Calculated properties

tetragonal LaC₂, neutral carbon vacancy defect (Vac(C)), 24-atom cell, La-rich growth conditions / MACE-MPA-0 (machine-learned potential) / formation energy E_f: 1.19 eV
Nb₃MoS₈ (Cm), 2D slab, 2-layer / rev-vdW-DF2 / mean density of states in a window of roughly ±0.2 eV centred on EF: 0.546 states/eV per atom
Si₂CGe (Pmn2₁) / PBE / mean density of states in a window of roughly ±0.2 eV centred on EF: 0.112 states/eV per atom
Li2ZnGeO4 (C2/m), (010) surface, 7.3 Å film / MACE-MPA-0 (machine-learned potential) / γ_surf: 1.04 J/m²
Li₃AgCl₃Br(1 0 0) (I4mm), 5.2 Å thin film / PBE / ionization energy: 6.36 eV
GeCrTe₃, iron substituting for chromium (Fe(Cr)) in a sheet, substituted fraction x = 1/6 / PBE / total spin magnetic moment of the cell: 16 μB / maximum spin magnetic moment on a single atom: 2.836 μB
antifluorite Be₂C, nitrogen substituting for carbon (N(C)), substituted fraction x = 1/8 / WC / calculated largest eigenvalue gap in the neighborhood of the Fermi level: 0.397 eV / calculated HOMO-LUMO gap: 0.000 eV
HfCoNiSi₂ (I-4m2) / SevenNet-l3i5 (machine-learned potential) / average volume per atom: 13.5 Å³ per atom